Computed values

## Ba2 La1 O6 Zr1 [C2/m]
TPSS results
remark: doubtful: it includes the strain energy of another functional's geometry
ΔH$_f$: -3.0 eV atom⁻¹

## Hf2AuB2 [Cmmm]
MS0 results
remark: doubtful: it includes the strain energy of another functional's geometry
ΔH$_f$: -0.8 eV atom⁻¹

## Ba2CoAgC [P4/mmm]
MACE-MPA-0 (machine-learned potential) results
ΔH$_f$: 0.1 eV atom⁻¹

## Sc2HfCu [P4/mmm]
RPA@r2SCAN results
ΔH$_f$: -0.1 eV atom⁻¹